Computed values

Q: What does optB88-vdW//rev-vdW-DF2 give for the reaction MoH2Cp2* → MoHCp2* + H* on Mo(110) precovered with 11.4 NH per nm² (1.75 nm² cell) (remark: the same calculation in rev-vdW-DF2 missed its lab check on clean surfaces' barriers; it may split as it lands)?
A: The energy barrier for the surface reaction from the adsorbed initial state is 1.87 eV.

Q: What does r2SCAN+rVV10//rev-vdW-DF2 give for the reaction CH3CH(CH2)OH* → CH3C(CH2)OH* + H* on Ir(111) (remark: the same calculation in rev-vdW-DF2 missed its lab check)?
A: The energy barrier for the surface reaction from the adsorbed initial state is 0.51 eV.